Calculations on a Pd$_\text{Mo}$ center in 3R-MoS$_2$ with HSE06 (remark: a charge may not be stable; a lower state may be missing) yield a lowest stable charge state q of -2 e.